Task: estimate the PBEsol+DMFT result for Ba3Ti2MoO9 in P-3m1.
Answer: largest persistent d-electron local moment in the paramagnet 1.476 μ_B and largest instantaneous d-shell moment m_inst 2.033 μ_B

Task: estimate the PBEsol+DMFT result for a Zr_W center in VW2CN2 in P-6m2, no. 187 (1 in every 8 substituted).
Answer: largest persistent d-electron local moment in the paramagnet 0.083 μ_B and largest instantaneous d-shell moment m_inst 1.699 μ_B

Q: What does PBEsol+DMFT give for Sc substituting for Mo (site 3 of 3) in TiMo3S7Te in P3m1 (1 in 9)?
A: The largest persistent d-electron local moment in the paramagnet is 0.318 μ_B and the largest instantaneous d-shell moment m_inst is 1.763 μ_B.

Task: estimate the PBEsol+DMFT result for Cu4MnTe4 in I-42m, no. 121.
Answer: largest persistent d-electron local moment in the paramagnet 3.670 μ_B and largest instantaneous d-shell moment m_inst 3.804 μ_B

Task: estimate the PBEsol+DMFT result for a Si_Al center in MnCu2Al Heusler alloy in Fm-3m, no. 225 (25% Si substitution).
Answer: largest persistent d-electron local moment in the paramagnet 3.341 μ_B and largest instantaneous d-shell moment m_inst 3.514 μ_B

Q: What does PBEsol+DMFT give for a Vac_Zr^{×} center (6-fold site) in Zr10CrSb4As in C2, no. 5 (supercell size: 32 atoms)?
A: The largest persistent d-electron local moment in the paramagnet is 0.480 μ_B and the largest instantaneous d-shell moment m_inst is 2.140 μ_B.

Q: What does PBEsol+DMFT give for Mn2CoAl in F-43m, no. 216?
A: The largest persistent d-electron local moment in the paramagnet is 3.163 μ_B and the largest instantaneous d-shell moment m_inst is 3.418 μ_B.

Task: estimate the PBEsol+DMFT result for the (010) face of LaCrOSe2 in C2/m, no. 12 (d_slab = 5.8 Å).
Answer: largest persistent d-electron local moment in the paramagnet 4.135 μ_B and largest instantaneous d-shell moment m_inst 4.235 μ_B

Task: estimate the PBEsol+DMFT result for MnFeSnF6 in C2, no. 5.
Answer: largest persistent d-electron local moment in the paramagnet 4.912 μ_B and largest instantaneous d-shell moment m_inst 4.920 μ_B

Task: estimate the PBEsol+DMFT result for Fe2Ni3 in C2/m, no. 12.
Answer: largest persistent d-electron local moment in the paramagnet 2.247 μ_B and largest instantaneous d-shell moment m_inst 2.591 μ_B

Task: estimate the PBEsol+DMFT result for a sheet of Hf2Zr2VSe10 in C2/m (1 layer).
Answer: largest persistent d-electron local moment in the paramagnet 1.353 μ_B, largest instantaneous d-shell moment m_inst 2.039 μ_B and quasiparticle mass renormalization 2.380

Task: estimate the PBEsol+DMFT result for the (110) surface of V5Sb4 in I4/m (6.9 Å film).
Answer: largest persistent d-electron local moment in the paramagnet 0.397 μ_B, largest instantaneous d-shell moment m_inst 2.006 μ_B and quasiparticle mass renormalization 1.413

Task: estimate the PBEsol+DMFT result for BaCoSi in P4/nmm, no. 129.
Answer: largest persistent d-electron local moment in the paramagnet 0.115 μ_B, largest instantaneous d-shell moment m_inst 1.356 μ_B and quasiparticle mass renormalization 1.121

Q: What does PBEsol+DMFT give for Co3NiAl3 in R3m, no. 160?
A: The largest persistent d-electron local moment in the paramagnet is 0.682 μ_B and the largest instantaneous d-shell moment m_inst is 1.536 μ_B.

Q: What does PBEsol+DMFT give for MgZnVO4 in Imma, no. 74?
A: The largest persistent d-electron local moment in the paramagnet is 0.987 μ_B and the largest instantaneous d-shell moment m_inst is 1.543 μ_B.

Task: estimate the PBEsol+DMFT result for a Mn_Ir center in Ca3Ir2Ge4 in C2/m, no. 12 (1 in every 8 substituted).
Answer: largest persistent d-electron local moment in the paramagnet 2.196 μ_B and largest instantaneous d-shell moment m_inst 2.775 μ_B

Task: estimate the PBEsol+DMFT result for an In_Sn center (6-fold site) in YV6Sn6 in P6/mmm, no. 191 (16.7% In substitution).
Answer: largest persistent d-electron local moment in the paramagnet 0.340 μ_B and largest instantaneous d-shell moment m_inst 1.971 μ_B

Task: estimate the PBEsol+DMFT result for MgSc2Mn in P4/mmm, no. 123.
Answer: largest persistent d-electron local moment in the paramagnet 1.164 μ_B, largest instantaneous d-shell moment m_inst 2.208 μ_B and quasiparticle mass renormalization 1.773

Q: What does PBEsol+DMFT give for the (001) face of NiVO4 in C2/m, no. 12 (d_slab = 12.0 Å)?
A: The largest persistent d-electron local moment in the paramagnet is 1.154 μ_B and the largest instantaneous d-shell moment m_inst is 1.489 μ_B.

Q: What does PBEsol+DMFT give for a Vac_Se^{×} center (4-fold site) in Co4PdSe8 in I-4m2, no. 119 (supercell size: 26 atoms)?
A: The largest persistent d-electron local moment in the paramagnet is 0.170 μ_B and the largest instantaneous d-shell moment m_inst is 1.426 μ_B.

Q: What does PBEsol+DMFT give for the (110) face of LiNbFeSn in F-43m, no. 216 (d_slab = 6.5 Å)?
A: The largest persistent d-electron local moment in the paramagnet is 1.526 μ_B, the largest instantaneous d-shell moment m_inst is 2.172 μ_B and the quasiparticle mass renormalization is 2.523.

Q: What does PBEsol+DMFT give for a (001) film of NiAu (thickness ≈ 14 Å, Ag substituted for the outermost Au)?
A: The largest persistent d-electron local moment in the paramagnet is 0.370 μ_B, the largest instantaneous d-shell moment m_inst is 1.020 μ_B and the quasiparticle mass renormalization is 2.476.

Task: estimate the PBEsol+DMFT result for a Mn_Mo center in Ti4MoCu3 in P4/mmm, no. 123 (1 in every 4 substituted).
Answer: largest persistent d-electron local moment in the paramagnet 0.603 μ_B and largest instantaneous d-shell moment m_inst 1.994 μ_B

Q: What does PBEsol+DMFT give for a Mn_Cu center in 3R-copper indium oxide (1 in every 7 substituted)?
A: The largest persistent d-electron local moment in the paramagnet is 4.703 μ_B and the largest instantaneous d-shell moment m_inst is 4.736 μ_B.

Task: estimate the PBEsol+DMFT result for BaNiO3 in P63mc.
Answer: largest persistent d-electron local moment in the paramagnet 0.009 μ_B and largest instantaneous d-shell moment m_inst 1.181 μ_B

Task: estimate the PBEsol+DMFT result for Mn3Co in P4/mmm.
Answer: largest persistent d-electron local moment in the paramagnet 3.357 μ_B and largest instantaneous d-shell moment m_inst 3.565 μ_B

Task: estimate the PBEsol+DMFT result for the (001) surface of Pd5Ni4 in Immm (10.8 Å film).
Answer: largest persistent d-electron local moment in the paramagnet 0.956 μ_B and largest instantaneous d-shell moment m_inst 1.056 μ_B

Task: estimate the PBEsol+DMFT result for a neutral Se vacancy in NiSe2V2O10 in P-1 (30-atom cell).
Answer: largest persistent d-electron local moment in the paramagnet 1.022 μ_B and largest instantaneous d-shell moment m_inst 1.445 μ_B

Q: What does PBEsol+DMFT give for potassium chromium disulfide in R3m, no. 160?
A: The largest persistent d-electron local moment in the paramagnet is 3.144 μ_B and the largest instantaneous d-shell moment m_inst is 3.345 μ_B.

Q: What does PBEsol+DMFT give for a Pb_Ge center in C38-type manganese aluminum germanide (1 in every 8 substituted)?
A: The largest persistent d-electron local moment in the paramagnet is 2.277 μ_B and the largest instantaneous d-shell moment m_inst is 2.794 μ_B.

Task: estimate the PBEsol+DMFT result for GdMn2Si2 in I4/mmm, no. 139.
Answer: largest persistent d-electron local moment in the paramagnet 1.838 μ_B and largest instantaneous d-shell moment m_inst 2.555 μ_B

Task: estimate the PBEsol+DMFT result for the (11-20) face of In2AuCoSb2 in R-3m, no. 166 (d_slab = 6.7 Å).
Answer: largest persistent d-electron local moment in the paramagnet 0.346 μ_B, largest instantaneous d-shell moment m_inst 1.415 μ_B and quasiparticle mass renormalization 1.334